First-principles data

Within r2SCAN, orthorhombic ordered Ba0.5Sr0.5Ni2O4 (Pmmn) is found to have a maximum atom-resolved spin moment of 0.890 Bohr magnetons.